{"compound": "diamond cubic Si", "space_group": "Fd-3m", "system": "Sb_Si-Si_i pair, charge 0, spin 1/2, about Cs symmetry, nucleus: Si with 4 Si at 2.35 to 2.41 Å, 3.21 Å from the atom with the most spin, mean of 2 alike", "method": "HSE06 hybrid DFT", "remark": "the isotropic part lacks core polarization", "isotropic hyperfine constant a(²⁹Si) [MHz]": -73.3, "b(²⁹Si) (A∥ = a + 2b) [MHz]": -1.81}
{"compound": "β-Si3N4", "space_group": "P63/m", "system": "Pt_Si defect, charge +1, spin 1/2, about Cs symmetry, nucleus: Si with 4 N at 1.72 to 1.73 Å, 3.15 Å from the atom with the most spin, mean of 2 alike", "method": "r²SCAN on HSE06 geometries", "remark": "the isotropic part lacks core polarization", "isotropic hyperfine constant a(²⁹Si) [MHz]": -13.6, "b(²⁹Si) (A∥ = a + 2b) [MHz]": -1.49}
{"compound": "4H-SiC", "space_group": "P63mc", "system": "O_C-P_Si pair, 4H polytype, charge +2, spin 1/2, on the hexagonal site of C and the quasi-cubic site of Si, about Cs symmetry, nucleus: Si with 4 C at 1.87 to 1.92 Å, 3.09 Å from the atom with the most spin, mean of 2 alike", "method": "DD-PBE0 on HSE06 geometries", "remark": "the isotropic part lacks core polarization", "isotropic hyperfine constant a(²⁹Si) [MHz]": -12.3, "b(²⁹Si) (A∥ = a + 2b) [MHz]": -1.06}
{"compound": "zinc-blende Si0.5Ge0.5", "system": "V_Si defect, an ordered alloy, charge -3, spin 1/2, about C2v symmetry, nucleus: Si with 4 Ge at 2.40 to 2.44 Å, 4.47 Å from the atom with the most spin, mean of 4 alike", "method": "PBEsol on HSE06 geometries", "remark": "rough, as it's sensitive to the k-mesh; the isotropic part lacks core polarization", "isotropic hyperfine constant a(²⁹Si) [MHz]": -4.68, "b(²⁹Si) (A∥ = a + 2b) [MHz]": -1.57}
{"compound": "Si2N2O", "space_group": "Cmc21", "system": "Al on Si's site next to a vacancy of O, charge 0, spin 1/2, about C1 symmetry, nucleus: Si with 1 O at 1.62 Å and 3 N at 1.72 to 1.74 Å, 3.02 Å from the atom with the most spin", "method": "PBEsol on HSE06 geometries", "remark": "this charge is never the stable one; the isotropic part lacks core polarization", "isotropic hyperfine constant a(²⁹Si) [MHz]": -12.3, "b(²⁹Si) (A∥ = a + 2b) [MHz]": -1.30}
{"compound": "low quartz (SiO2)", "system": "B_Si-F_i pair, charge -1, spin 1/2, about C1 symmetry, nucleus: Si with 5 O at 1.64 to 1.84 Å, 1.84 Å from the atom with the most spin", "method": "PBEsol on HSE06 geometries", "remark": "the isotropic part lacks core polarization", "isotropic hyperfine constant a(²⁹Si) [MHz]": 36.9, "b(²⁹Si) (A∥ = a + 2b) [MHz]": -1.60}